DFT results

formula, space group, theory, result
CdCl2Sb2Te4Zn, C2/m, DFT-HSE06, mean bond length at the Cd site for 6-fold coordination 2.995 Å; mean bond length at the Zn site for 6-fold coordination 2.675 Å
Pb2Sn2MgCdSe6, C2, DFT-HSE06, mean bond length at the Cd site for 6-fold coordination 2.930 Å; mean bond length at the Mg site for 6-fold coordination 2.814 Å
CdAs4, P21/c, DFT-r2SCAN, mean bond length at the Cd site for 6-fold coordination 2.875 Å
Cd2N3Ta, C2/m, DFT-PBEsol, mean bond length at the Cd site for 6-fold coordination 2.433 Å